Compound & Space group & System & Theory & Remark & Result \\
\hline
ZrMnNi & #74 & - & r2SCAN + SOC & - & magnetic anisotropy constant 0.28 MJ/m³; magnetic anisotropy energy 0.079 meV per magnetic atom; magnetic anisotropy field 0.99 T; magnetic hardness parameter 0.84; bound on the energy product 98 kJ/m³ \\
MoRh6Ir2 & C2/m & - & r2SCAN meta-GGA & - & field gradient Vzz (Ir) -2.38 ×10²¹ V/m²; field gradient's asymmetry (Ir) 0.43 \\
Ga$_4$SnSb$_2$Se & #121 & point defect F$_{Se}$ & HSE06 hybrid DFT & - & transition level above valence band (+1/-1) 0.16 eV; transition level below conduction band (+1/-1) 0.51 eV \\
LaFe$_2$Ni$_3$ & #191 & - & r2SCAN + SOC & - & orbital moments (spins along c, La) -0.010 μB; orbital moments (spins along a, La) -0.010 μB; orbital moments (spins along a, Fe) 0.054 μB \\
CaTcIrSi2 & I-4m2 & 193Ir Mössbauer spectrum & r2SCAN meta-GGA & - & quadrupole splitting (Ir) 4.65 mm/s; field gradient Vzz (Ir) 30.2 ×10²¹ V/m²; field gradient's asymmetry (Ir) 0.00 \\
Cd5OS4 & I-4m2 & Co on Cd's site, site 4e at 0 0 0.22, in the growth that favours it most & r2SCAN with HSE06 band edges & further charges may be stable & formation energy with Fermi level in mid gap 0.44 eV \\
Rb$_3$AuCl$_6$ & #14 & 197Au Mössbauer spectrum & r2SCAN+rVV10 & - & quadrupole splitting (Au) -0.41 mm/s; field gradient Vzz (Au) -3.86 ×10²¹ V/m²; field gradient's asymmetry (Au) 0.25 \\
Ba3CdIrO6 & R-3c & 193Ir Mössbauer spectrum & r2SCAN meta-GGA & - & quadrupole splitting (Ir) -4.24 mm/s; field gradient Vzz (Ir) -27.2 ×10²¹ V/m²; field gradient's asymmetry (Ir) 0.23 \\
barium nitride hydride (Ba$_2$NH) & #166 & point defect Ba$_{i}$, in the growth that favours it most & r2SCAN with HSE06 band edges & - & formation energy with Fermi level at valence band top (charge +2) -0.17 eV; formation energy with Fermi level at valence band top (charge +1) 1.28 eV; formation energy with Fermi level at valence band top (charge 0) 2.93 eV; formation energy with Fermi level at valence band top (charge -1) 5.12 eV; formation energy with Fermi level at valence band top (charge -2) 7.18 eV \\
Cu$_2$MnSnTe$_2$Se$_2$ & #5 & - & r2SCAN + SOC & - & orbital moments (spins along [0.68 0 1], Mn) 0.021 μB; orbital moments (spins along b, Mn) 0.017 μB \\
LiNb3O8 & P21/c & holes & r2SCAN + SOC & The holes are so heavy that they may hop rather than move in bands, which the calculation assumes & Seebeck coefficient at 300 K (doping 1e+21 per cm³) 125 μV/K \\
InAsS & P21/m & - & r2SCAN+rVV10 & - & vibrational free energy (200 K) 2 meV/atom \\